Calculated properties

CaCu2Ag2 (No. 139) was studied in r²SCAN, where its volume equals 18.7 Å³/atom. Within HSE, AgCu2 (I4/mcm) is found to have a theoretical band gap of 0.00 eV.